First-principles data

WC gives CdAl4SbAsP2Se (Pm, No. 6) (remark: doubtful: it includes the strain energy of another functional's geometry) a ΔH_mix relative to CdAl4SbAs3Se (Pm) and CdAl4SbP3Se (Pm) of -0.179 meV per atom.
HSE06 gives CdAl4SbAs2PSe (Pm, No. 6) a ΔH_mix relative to CdAl4SbAs3Se (Pm) and CdAl4SbP3Se (Pm) of -0.211 meV per atom.